First-principles data

| Compound | Symmetry | System | Functional | Remark | Result |
|---|---|---|---|---|---|
| WNbC<sub>2</sub> | Pmm2, No. 25 | - | LDA | - | density of states within about 0.2 eV of the Fermi level 0.610 states/eV per atom; mean Fermi velocity 3.725 10⁵ m/s |
| InGaBi<sub>2</sub> | Pmm2, No. 25 | - | HSE | - | calculated band gap 0.00 eV |
| WRu<sub>2</sub>Ga | P4/mmm, No. 123 | - | r²SCAN | - | energy of formation -0.21 eV/atom |
| Sc<sub>2</sub>TeSe | P6<sub>3</sub>/mmc, No. 194 | - | PET-OMat-S (machine-learned potential) | - | bulk modulus 71 GPa |
| Ti3TeSe5 | P31m | - | r²SCAN | doubtful: it includes the strain energy of another functional's geometry | energy of formation -1.22 eV/atom |
| ScInAl<sub>2</sub>N<sub>4</sub> | R-3m, No. 166 | -3.6% biaxial strain parallel to (0001) | r²SCAN | - | energy relative to the unstrained cell 50.78 meV/atom; mean in-plane stress, positive in tension -23.56 GPa |
| Ru4NiRh3P4 | P-43m | - | HSE | - | volume 13.4 Å³/atom |
| beta-TeO<sub>3</sub> | - | P = 2 GPa | HSE06+BSE | - | refractive index at 589 nm with excitons 2.233 |
| MgZn3Se4 | Amm2 | - | GGA-PBEsol | - | bulk modulus 54 GPa |
| In<sub>2</sub>Ga<sub>3</sub>P<sub>4</sub>Sb | Cm, No. 8 | - | LDA | - | mean electron mass 0.05 m_e |
| cristobalite-type PNO | I2<sub>1</sub>2<sub>1</sub>2<sub>1</sub>, No. 24 | +1.6% [100] uniaxial strain, lateral dimensions fixed | RS-DDH | - | calculated smallest direct gap 8.672 eV |
| TlSbTeO6 | P312 | +2% biaxial strain in the (0001) plane | GGA-PBEsol | - | volume 16.9 Å³/atom |